With r2SCAN+rVV10, we obtain for RuO4 adsorbed on Cu(100)-c(2×2)-Cl (fourfold hollow sites) (1.01 nm² cell) a closest approach of the molecule's Ru to any surface Cl atom of 3.51 Å and a Bader net charge of the adsorbate of -0.14 e.